## gas-phase reaction TiCp2Cl2 + HF → TiCpFCl2 + CpH
ωB97M-V//PBE0-D3(BJ) results
remark: not checked against measurements
reaction enthalpy at 298 K: -48.2 kJ/mol
Gibbs energy of reaction at 298 K and 1 bar: -64 kJ/mol
Gibbs energy of reaction at 500 K and 1 bar: -75 kJ/mol
Gibbs energy of reaction at 700 K and 1 bar: -85 kJ/mol

## low-density a-SiO$_{2}$, one CO molecule, at rest in the lowest-energy site of one cell, centered 3.05 Å from the nearest atom of the pristine glass, shortest contact C–O 2.93 Å
r2SCAN+rVV10 results
remark: the glass is a bond-switching model
Bader charge of the molecule: 0.00 e
bond length in the molecule: 1.136 Å
largest displacement of an atom of the glass: 0.07 Å
strain energy of the glass: 0.01 eV

## monoclinic HfO$_{2}$, point defect $\mathrm{Na_{Hf}}$, q = -3
HSE results
distance from Na to O (the 4th to 5th nearest O): 2.33 Å
stretching force constant between Na and O (the 4th to 5th nearest O): 0.8 eV/Å²
distance from Na to O (the 6th nearest O): 2.37 Å
stretching force constant between Na and O (the 6th nearest O): 0.6 eV/Å²
distance from Na to O (the 7th nearest O): 2.43 Å
stretching force constant between Na and O (the 7th nearest O): 0.1 eV/Å²

## amorphous InGaZnO$_{4}$ quenched at 270 K/ps, O atom (bonded to 1 In and 2 Ga; 2.94 Å from the defect) at an O vacancy holding one H (charge -1; as H on metal; the missing O was bonded to 2 In, 1 Ga and 1 Zn; nearest metals Zn at 1.8 Å, In at 1.8 Å, Ga at 1.9 Å, In at 2.7 Å and Ga at 3.3 Å)
HSE06 on r2SCAN geometries results
remark: such values missed their lab check; a learned potential made the glass; it may ionize in a larger cell; metals trap two of the electrons, and in HSE06 such forms are almost never as stable as charge +1; includes a lasting rearrangement of the glass
quadrupole coupling C_Q of ¹⁷O: 6.19 MHz

## ScAl$_{3}$ (Pm$\bar{3}$m), point defect $\mathrm{Fe_{Al}}$, chemical-potential range limited by precipitation of the pure elements or by vacancies forming spontaneously, without other compounds as competing phases
optB86b-vdW on r2SCAN geometries results
remark: not checked against measurements
solution energy (Al-rich, Fe from bulk Fe): 0.43 eV
solution energy (Sc-rich, Fe from bulk Fe): -0.21 eV

## gas-phase dissociative electron attachment e⁻ + Ta(O)Me2 → Ta(O)Me + CH3⁻
r2SCAN-D4//ωB97X-D3(BJ) results
remark: not checked against measurements
thermochemical threshold energy at 0 K: 3.38 eV

## Mo(CH$_{2}$CHCH$_{2}$)(CO)$_{2}$(ads) → Mo(CH$_{2}$CHCH$_{2}$)(CO)(ads) + CO(ads) on Mo(110)
rev-vdW-DF2 results
Mo-C distance in the transition state (breaking bond): 3.24 Å
magnitude of the transition state's imaginary frequency (rigid slab): 53 cm-1
net Bader charge on the adsorbate in the transition state: -1.96 e
zero-point correction to the forward barrier: 0.00 eV

## Ti on the Ni site at the (110) twin boundary in MnP-type NiSi, areal solute density 1/0.68 nm⁻²
RPBE results
remark: not checked against measurements; the fracture surfaces are metastable
Rice-Wang change in the work of separation per solute atom (negative if embrittling) (solute left where the cleavage finds it): 0.07 eV